First-principles data

When barium cobalt vanadate [R-3, rhombohedral] is calculated with r2SCAN+U, the formation energy is -2.32 eV per atom.
We ran r2SCAN+U on In3Mn2Li3O8 [P3m1, trigonal] and found that its formation energy is -1.98 eV per atom.
We ran r²SCAN on strontium gadolinium tantalate [I4/m, tetragonal] and found that its formation energy is -3.40 eV per atom.
When Re2MnO6 [C2/m, monoclinic] is calculated with r2SCAN+U, the formation energy is -1.84 eV per atom.
When CsRa2Br5 [I4/mcm] is calculated with r2SCAN+rVV10, the formation energy is -2.36 eV per atom.
When ZrSb [Cmcm, orthorhombic] is calculated with r²SCAN, the formation energy is -0.81 eV per atom.
We ran r2SCAN+U on Na2Cr3Si2O8 [I4] and found that its formation energy is -2.19 eV per atom.
When yttrium oxycarbonate [Cmcm, orthorhombic] is calculated with r²SCAN, the formation energy is -3.06 eV per atom.